Calculated properties

According to HSE06+D3(BJ), Sn2Ge2SSe7 [P3m1] has a computed widest gap near the Fermi level of 0.528 eV and a computed gap between filled and empty levels of 0.528 eV.

At the PBEsol level, the (11-20) surface plane of F6 In1 Zn1 [R-3] (10.5 Å thick film) shows a density of states within about 0.2 eV of the Fermi level of 1.054 states/eV per atom.

At the optPBE-vdW level, Ag7Cu3 [P4mm] shows a density of states within about 0.2 eV of the Fermi level of 0.276 states/eV per atom.

According to PBEsol, a neutral missing Ni atom (next to 4 Fe and 8 Ni) in Co4 Fe4 Ni5 [I4/m] (26-atom cell, chemical potentials of the pure elements) has a formation energy of 1.92 eV.